## L12 scandium trialuminide
two-component LDA results
lifetime of delocalized positrons in the perfect lattice: 159 ps

## L12 ScGa3
two-component LDA results
lifetime of delocalized positrons in the perfect lattice: 152 ps

## cubic Zr3Hg (Pm-3m)
two-component LDA results
lifetime of delocalized positrons in the perfect lattice: 145 ps